Calculated properties

Ba2Ca2Fe2Al3 intermetallic [P63/mmc, No. 194] / DFT (PBE) / calculated E_CBM − E_VBM over the mesh k-points only (may exceed the true E_g, taken as 0 if below 0.1 eV) 0.00 eV
tungsten cobalt carbide (W2CoC2) [P4/mbm, No. 127] / DFT (PBE) / calculated E_CBM − E_VBM over the mesh k-points only (may exceed the true E_g, taken as 0 if below 0.1 eV) 0.00 eV
Tb2CoGa8 [P4/mmm] / DFT (PBE) (remark: 4f levels left out) / calculated E_CBM − E_VBM over the mesh k-points only (may exceed the true E_g, taken as 0 if below 0.1 eV) 0.00 eV
strontium yttrium nickel oxide (SrYNi2O5) [P4/mmm, No. 123] / DFT (r2SCAN) / calculated E_CBM − E_VBM over the mesh k-points only (may exceed the true E_g, taken as 0 if below 0.1 eV) 0.00 eV
barium scandium nickel oxide (Ba4Sc2Ni2O9) [Fmmm, No. 69] / PBE+U / calculated E_CBM − E_VBM over the mesh k-points only (may exceed the true E_g, taken as 0 if below 0.1 eV) 2.06 eV
potassium calcium vanadium oxide (K3Ca2VO6) [Fddd, No. 70] / DFT (r2SCAN) / calculated E_CBM − E_VBM over the mesh k-points only (may exceed the true E_g, taken as 0 if below 0.1 eV) 2.25 eV
iron manganese oxide (Fe4MnO8) [C2/m, No. 12] / PBE+U / calculated E_CBM − E_VBM over the mesh k-points only (may exceed the true E_g, taken as 0 if below 0.1 eV) 0.00 eV
AgCr2Ga3O8 [Pmna] / PBE+U / calculated E_CBM − E_VBM over the mesh k-points only (may exceed the true E_g, taken as 0 if below 0.1 eV) 0.00 eV
F4Li4Ni3O3 [I4/mmm, No. 139] / DFT (r2SCAN) / calculated E_CBM − E_VBM over the mesh k-points only (may exceed the true E_g, taken as 0 if below 0.1 eV) 2.31 eV
potassium iron oxide (K6FeO4) [P63mc, No. 186] / DFT (r2SCAN) / calculated E_CBM − E_VBM over the mesh k-points only (may exceed the true E_g, taken as 0 if below 0.1 eV) 0.00 eV
SnNiF4 [C2/c] / DFT (r2SCAN) / calculated E_CBM − E_VBM over the mesh k-points only (may exceed the true E_g, taken as 0 if below 0.1 eV) 2.64 eV
V9Au2Al intermetallic [Pmmm, No. 47] / DFT (PBE) / calculated E_CBM − E_VBM over the mesh k-points only (may exceed the true E_g, taken as 0 if below 0.1 eV) 0.00 eV
praseodymium manganese boride (PrMnB4) [Pbam, No. 55] / DFT (PBE) (remark: 4f levels left out) / calculated E_CBM − E_VBM over the mesh k-points only (may exceed the true E_g, taken as 0 if below 0.1 eV) 0.00 eV
CdCr2O10P2 [Fddd, No. 70] / PBE+U / calculated E_CBM − E_VBM over the mesh k-points only (may exceed the true E_g, taken as 0 if below 0.1 eV) 0.00 eV
VCrSi4 [P2] / DFT (PBE) / calculated E_CBM − E_VBM over the mesh k-points only (may exceed the true E_g, taken as 0 if below 0.1 eV) 0.00 eV
AgMnP2O7 [P21] / PBE+U / calculated E_CBM − E_VBM over the mesh k-points only (may exceed the true E_g, taken as 0 if below 0.1 eV) 0.85 eV
Ge4O14Pb3V2 [P321, No. 150] / PBE+U / calculated E_CBM − E_VBM over the mesh k-points only (may exceed the true E_g, taken as 0 if below 0.1 eV) 0.84 eV
manganese palladium boride (Mn3Pd9B5) [P-62m, No. 189] / DFT (PBE) / calculated E_CBM − E_VBM over the mesh k-points only (may exceed the true E_g, taken as 0 if below 0.1 eV) 0.00 eV
PrVNbO6 [C2] / PBE+U (remark: 4f levels left out) / calculated E_CBM − E_VBM over the mesh k-points only (may exceed the true E_g, taken as 0 if below 0.1 eV) 1.97 eV
sodium iron oxide (Na4Fe3O6) [C2/m, No. 12] / PBE+U / calculated E_CBM − E_VBM over the mesh k-points only (may exceed the true E_g, taken as 0 if below 0.1 eV) 0.95 eV
CoF2O3V [Cmcm, No. 63] / PBE+U / calculated E_CBM − E_VBM over the mesh k-points only (may exceed the true E_g, taken as 0 if below 0.1 eV) 1.23 eV
zinc chromium nickel oxide (Zn2CrNi3O8) [R-3m, No. 166] / PBE+U / calculated E_CBM − E_VBM over the mesh k-points only (may exceed the true E_g, taken as 0 if below 0.1 eV) 0.00 eV
silver copper cobalt oxide (AgCuCoO2) [Pnma, No. 62] / DFT (r2SCAN) / calculated E_CBM − E_VBM over the mesh k-points only (may exceed the true E_g, taken as 0 if below 0.1 eV) 0.00 eV
Pb4Fe6O13 [Fmm2] / DFT (r2SCAN) / calculated E_CBM − E_VBM over the mesh k-points only (may exceed the true E_g, taken as 0 if below 0.1 eV) 1.66 eV